the gas-phase dissociation AlMe(NMe3) → AlMe + NMe3 by r²SCAN-D4//ωB97X-D3(BJ) (remark: not checked against measurements) => bond dissociation energy at 0 K 0.61 eV
monoclinic HfO2(-111) hydroxylated to 2.3 bridged and 2.3 terminal OH groups/nm², F atom (in F5Mo; bonded to Mo; one of 2 alike) of the adsorbed product of the step O-H* + MoF6 → O-MoF5* + HF, coverage 0.76 per nm² by r²SCAN ΔSCF on r²SCAN+rVV10 geometries (remark: its lab check passed, but had no case like this; the product may have lower forms) => core-level F 1s binding energy (from the vacuum level of the adsorbate-free surface, calibrated to one measured line) 689.78 eV
gas-phase reaction InFCl2 → InFCl + Cl by ωB97M-V//PBE0-D3(BJ) (remark: not checked against measurements) => bond dissociation enthalpy at 298 K 358.9 kJ/mol, Gibbs energy of reaction at 298 K and 1 bar 318 kJ/mol, Gibbs energy of reaction at 500 K and 1 bar 290 kJ/mol, Gibbs energy of reaction at 700 K and 1 bar 262 kJ/mol
Al/Ir-terminated IrAl(110) with adsorbed BBB by RPBE//rev-vdW-DF2 (remark: the same calculation in rev-vdW-DF2 missed its lab check) => formation energy (against BH3(g) and H2(g)) -1.76 eV
YAl3N4 (Cm), Ga on Y's site, an ordered alloy by HSE06 (remark: a charge may not be stable) => emission width at 300 K (electron capture at charge +1) 0.61 eV
alpha-Al2O3, Fe_{Al} center, net spin 4 μB at charge -1 and 3 μB at charge -2 by r2SCAN (remark: such energies were too low in their lab check) => vertical photoionization energy (electron release from charge -2) 1.75 eV, vertical emission energy if radiative (hole capture at charge -2) 5.40 eV
La,Ti-codoped t-ZrO2 (P42/nmc) with 12.5% La and 6.25% Ti on the cation sublattice and 3.12% of O sites vacant for charge compensation, stress-free, one quasi-random Zr26La4Ti2O62 cell by r²SCAN+rVV10 (remark: this method missed its lab check; the polar phase is strongly distorted; the tetragonal cell is distorted, and is tetragonal only on average) => energy relative to the polar Pca21 phase -32.7 meV per formula unit
SiO2 on the (0001) and (000-1) surfaces of 4H-SiC, Si atom (bonded to 1 H at 1.70 Å and 3 C at 1.80 to 1.83 Å; bonded to the added H; 6.1 Å into the 4H-SiC from the interface at the Si face (0001) of 4H-SiC) at interstitial H (charge +1; 4.5 Å into the 4H-SiC from the interface at the Si face (0001) of 4H-SiC) in a stack by r²SCAN ΔSCF on HSE06 geometries (remark: atoms' shifts narrowly missed their lab check; one small model of the interface; the frozen core made Si's shifts 12% too large in test molecules) => core-level Si 2p binding-energy shift (relative to the same atom without the defect) 1.08 eV
beta-SiC, Te_{C} center by r2SCAN => unpaired electrons (charge +2) 0.0, unpaired electrons (charge +1) 1, local moment on the Te atom (charge +1, in its PAW sphere) 0.01 μB
dipolar dissociation (DD) channel e⁻ + IrClBr → Br⁻ + [IrCl]⁺ + e⁻ (gas phase) by B2GP-PLYP-D3(BJ)//ωB97X-D3(BJ) (remark: not checked against measurements) => thermochemical threshold energy at 0 K 9.28 eV
gas-phase reaction ZnH(NiPr2) → Zn + HNiPr2 by transition-state theory on ωB97M-V//PBE0-D3(BJ) (remark: not checked against measurements; spin-contaminated) => log10 of the high-pressure rate constant in s⁻¹ (200 °C) -16.7, log10 of the high-pressure rate constant in s⁻¹ (300 °C) -11.4, log10 of the high-pressure rate constant in s⁻¹ (400 °C) -7.7
gaseous SnMe3(NEt2), name: (diethylamido)trimethyltin by ωB97M-V//ωB97X-D3(BJ) (remark: not checked against measurements) => vertical ionization energy 7.45 eV, adiabatic ionization energy 6.89 eV
the reaction CH3CH2CH* → CH3CH2C* + H* on Ru(10-11) by optB88-vdW//rev-vdW-DF2 (remark: the same calculation in rev-vdW-DF2 missed its lab check) => activation barrier from the adsorbed reactant 0.22 eV
a 4-atom Ni cluster on bare MgO(100), lowest form found, unreacted with the surface by HSE06+D3(BJ)//r²SCAN+rVV10 (remark: the same calculation in r2SCAN+rVV10 missed its lab check) => binding energy per atom against free atoms (positive if bound) 2.19 eV, energy to split into adsorbed clusters of 2 and 2 atoms 0.60 eV
lanthanum-doped zinc blende Ga0.75Sc0.25N, 12.5 at.% on the cation sublattice, stress-free, one quasi-random Ga30Sc12La6N48 cell by HSE06 on r²SCAN+rVV10 geometries (remark: not checked against measurements) => highest filled level relative to the wurtzite phase's (aligned at the anions) -0.04 eV, lowest empty level relative to the wurtzite phase's (aligned at the anions) -0.14 eV
As dangling bond (backed by one Al, one Ga and one In) with added Cl near the interface of Al2O3 on As-terminated In0.5Ga0.5As(001), 0.8 Å into the In0.5Ga0.5As from interface 2, the lower As-terminated (001) face of In0.5Ga0.5As against Al2O3 by HISS (remark: one site in one model; one charge is only metastable; a lower structure may be missing; the passivant doesn't stay bonded at the defect; the defect moves or rebonds away from this site; a nearby site is lower; a lower state of another sort isn't counted; the same calculation in HSE06 missed its lab check) => transition level above valence band of In0.5Ga0.5As (0/-1) -0.06 eV